DFT results

## substrate-free Hf0.5Zr0.5O2 film 8 cation layers thick, cut parallel to the (111) plane of the non-polar Pbcn crystal, Miller indices referred to a 4.9 × 5.7 × 5.2 Å cell, alternating Hf and Zr planes, clean surface
PBEsol on r2SCAN+rVV10 geometries results
remark: not checked against measurements
polymorph energy of the bulk from which the slab was cut, measured from the monoclinic (P21/c) bulk: 146.2 meV per cation

## isolated slab with 5 metal-atom layers built from bulk Fm-3m ZrO2 in the (111) orientation, O → NH substitution, 2 per 45 Å² on each side
PBEsol on r2SCAN+rVV10 geometries results
remark: not checked against measurements
polymorph energy of the bulk from which the slab was cut, measured from the monoclinic (P21/c) bulk: 143.3 meV per cation

## a free-standing (100) film of 6 cation layers cut from cubic (Fm-3m) HfO2, with 2 H2O taken up on each face per 25 Å² cell
one-shot HSE06 on r2SCAN+rVV10 orbitals and geometries results
remark: not checked against measurements
polymorph energy of the bulk from which the slab was cut, measured from the monoclinic (P21/c) bulk: 238.1 meV per cation